Calculated properties

Calculations on migration of the H interstitial in bulk 2H-MoS<sub>2</sub> (q=+1) with RPA+ on HSE06's orbitals (remark: The program warned of gap_may_close; this method missed its lab check) yield a hopping barrier within the (0 0 1) plane of 0.30 eV.
Calculations on a randomly mixed alloy of Zn<sub>0.257</sub>Hg<sub>0.743</sub>Te (No. 216) with r2SCAN+rVV10 yield a mean separation between nearest-neighbor mercury and tellurium atoms of 2.82 Å and a mean separation between nearest-neighbor zinc and tellurium atoms of 2.65 Å.
Calculations on Hf on W's site in 2H-WS2 (P63/mmc) with r2SCAN+rVV10 with HSE06 band edges yield a (0/-1) CTL above the VBM of 0.34 eV, a (0/-1) CTL below the CBM of 1.24 eV, a (-1/-2) CTL above the VBM of 0.82 eV and a (-1/-2) CTL below the CBM of 0.76 eV.
With HSE06 hybrid DFT, we obtain for a defect pair of Y at the Ti position and Y at the Ti position (YTi–YTi) in anatase (TiO<sub>2</sub>) (remark: the host may rearrange around Y_Ti–Y_Ti(+2); the host may rearrange around Y_Ti–Y_Ti(+1)) a (+2/+1) CTL above the VBM of 0.66 eV and a (+2/+1) CTL below the CBM of 2.99 eV.